First-principles data

According to ωB97M-V//ωB97X-D3(BJ), the gas-phase dissociative ionization e⁻ + CoCp(thf) → Co(thf) + Cp⁺ + 2 e⁻ (thf: tetrahydrofuran) (remark: not checked against measurements) has a thermodynamic threshold energy at 0 K of 11.69 eV.

At the RPBE level, a N monomer on Al(100) (remark: the same calculation in r2SCAN+rVV10 missed its lab check on barriers) shows an adatom migration barrier for hopping in the most favorable direction of 0.488 eV.

According to r2SCAN+rVV10, an O atom (bonded to C, and to Pd of the surface) of intact adsorbed HCOOH on bare Pd(111) slab (coverage 0.95 per nm²) has an O–C bond length of 1.22 Å, a r(O_ads–Pd_surf) of 2.20 Å and a height above the topmost non-hydrogen atom of the adsorbate-free surface of 2.3 Å.

At the HSE06 level, Co replacing La in hexagonal lanthanum sesquioxide (space group #164) (charge 0, spin 2, about Cs symmetry, nucleus: La with 7 O at 2.33 to 2.76 Å, 3.34 Å from the atom with the most spin, mean of 2 alike) (remark: hardly checked against measurements for such a metal; the isotropic part lacks core polarization) shows a ¹³⁹La A-tensor principal component (smallest in magnitude) of 5.38 MHz, a ¹³⁹La A-tensor principal component (intermediate in magnitude) of 5.51 MHz and a largest-magnitude principal value of the ¹³⁹La hyperfine tensor of 8.27 MHz.

At the ωB97X-D3(BJ) level, the gas-phase ligand-exchange TS for SiH₂I₂ + In(CH₃)₃ → SiHI₂CH₃ + InH(CH₃)₂ (singlet path) shows an imaginary frequency magnitude of 119 cm^-1, a silicon–indium interatomic distance for the additional bond joining the reactants of 2.82 Å, a Mayer bond order (MBO) of the additional Si–In bond linking the reactants of 0.23 and a Σq_Hirshfeld (atoms of reactant 1) of -0.22 e.

According to PBEsol on HSE06 geometries, the vacancy-S pair (V_Si–S_C) in 4H-carborundum (space group #186) (4H polytype, charge -1, spin 1/2, on the hexagonal site of C and the quasi-cubic site of Si, about C1 symmetry, nucleus: Si with 4 C at 1.84 to 1.89 Å, 1.84 Å from the atom with the most spin) (remark: the isotropic part lacks core polarization) has an isotropic part of the ²⁹Si hyperfine tensor of 23.2 MHz and an axial component b of the ²⁹Si hyperfine tensor (A∥ = a + 2b) of 0.47 MHz.

At the TASK level, O vacancy with added Cl near the amorphous HfO₂/amorphous SiO₂ interface (5.5 Å into the amorphous HfO2 from interface 1) (remark: one site in one model; includes a wider rearrangement of the stack; its depth differs with its charge; the same calculation in HSE06 missed its lab check) shows an E_t − E_v (0/-1), a-HfO₂ of 4.24 eV.

According to r2SCAN+rVV10//rev-vdW-DF2, CH3OH adsorbed on Mo(110) precovered with 1.8 CH2CHCHCH2 per nm² (1.12 nm² cell) (remark: the same calculation in rev-vdW-DF2 missed its lab check on clean surfaces; the layer has a lower arrangement that the search missed) has an E_ads (negative if bound) of -0.83 eV and an adsorption energy relative to that on the clean surface (positive = destabilized) of 0.13 eV.

According to rev-vdW-DF2, COOH adsorbed on the MeCp-precovered Ir(211) surface (1.6 MeCp/nm²) (1.82 nm² cell) has a closest O(ads)–Ir(surf) contact of 2.15 Å, a closest C(ads)–Ir(surf) contact of 1.97 Å, a maximum O-C bond length within the adsorbate of 1.35 Å and a d(O–H) in the adsorbate of 0.98 Å.

According to LC-ωPBE-D3(BJ)/SMD//B3LYP-D4 with no outer waters, the aqueous conversion of [TiO(C2H4O2)2(H2O)3]²⁺ (distorted octahedral, singlet, ligand bound by 2 carboxyl O, protonated at carboxyl O ×2) to [Ti(C2H3O2)(C2H4O2)(OH)(H2O)3]²⁺ (pentagonal bipyramidal, singlet, ligand bound by 3 carboxyl O, protonated at carboxyl O) (balanced by liquid water; ligand, in any protonation state: acetate) (remark: not checked against measurements) has a change in standard Gibbs free energy at 25 °C of 17.3 kJ mol⁻¹.

At the HSE06 on r2SCAN+rVV10 geometries level, vacancy-compensated Sr-doped Hf₀.₅Zr₀.₅O₂ (monoclinic, P21/c) with 6.25% Sr on cation sites and 3.12% vacancies on O sites (clamped to the polar phase's (001) plane at -2% biaxial strain, in its own lowest orientation, one quasi-random Hf15Zr15Sr2O62 cell) (remark: not checked against measurements) shows a highest occupied level relative to that of the polar Pca2_1 film, aligned at the anions of -0.06 eV and a conduction-band-minimum shift from the polar Pca21 film's value, anion-aligned of 0.12 eV.

At the HSE06 on r2SCAN geometries level, an extra In atom in amorphous Y2O3 (charge +2, Fermi level at mid-gap, mean over cells' lowest sites) (remark: not checked against measurements; a learned potential made the glass; the glass settled further in some cells) shows a solution energy relative to a free indium atom of -1.42 eV.

According to PBEsol, substitutional Ta on the Si sublattice at the Σ5 (310)/[001] STGB in fluorite CoSi₂ (one solute atom per 0.89 nm²) (remark: not checked against measurements; the fracture surfaces are metastable) has a solute-induced change in the work of separation per solute atom in the Rice-Wang model, lowest-energy site on either fracture surface (negative = embrittling) of -0.47 eV.

According to transition-state theory with Eckart tunneling on ωB97M-V//ωB97X-D3(BJ), the protonolysis reaction MoO₂Cl₂(g) + CH₃SH(g) → MoO₂(CH₃S)Cl(g) + HCl(g) (remark: this method missed its lab check on rates) has a log₁₀ of the rate coefficient in cm³ molecule⁻¹ s⁻¹ at 100 °C in the high-pressure limit of -23.0, a log₁₀ of the rate coefficient in cm³ molecule⁻¹ s⁻¹ at 200 °C in the high-pressure limit of -21.2, a log₁₀ of the rate coefficient in cm³ molecule⁻¹ s⁻¹ at 300 °C in the high-pressure limit of -20.0 and a log₁₀ of the rate coefficient in cm³ molecule⁻¹ s⁻¹ at 400 °C in the high-pressure limit of -19.1.

At the r2SCAN level, wurtzite GaN with 16.7% In on the cation sublattice ((0001) film at +2% biaxial strain, one quasi-random Ga40In8N48 cell, uniform polarization reversal through the layered hexagonal structure) (remark: not checked against measurements) shows a polarisation switching barrier of 456.0 meV per formula unit, an energy difference between the reversed and initial states at fixed dopant positions of 0.1 meV per formula unit and a ½ΔP on switching, c-axis component of 120.8 μC/cm².

At the TASK on r2SCAN geometries level, 4H-SiC (P63mc) with a substitutional V concentration of 3.0×10²¹/cm³ (6.25% of Si lattice sites) (periodic array of neutral dopants, site beside 4 C (quasi-cubic), at the undoped r2SCAN lattice, no spin-orbit coupling) (remark: not checked against measurements) shows a calculated ⟨E⟩ of the 3rd-lowest majority-spin impurity band in the gap w.r.t. the valence band top of 2.89 eV, a calculated bottom of the third-lowest majority-spin impurity band in the gap (above the valence band edge) of 2.59 eV, a calculated top of the third-lowest majority-spin impurity band in the gap (above the valence band edge) of 3.03 eV, an occupation of the third-lowest majority-spin in-gap impurity band of 0.0 %, a share on V of the third-lowest majority-spin impurity band in the gap of 66 % and a share on V's neighbors of the third-lowest majority-spin impurity band in the gap of 10 %.